Simulation summary

Task: estimate the r2SCAN result for Cu3SiO5 (space group #7).
Answer: maximum local moment m_max 0.61 μB, magnetisation μ0M 0.00 T and ferromagnetic stabilization energy relative to the lowest competing magnetic order -57 meV per magnetic atom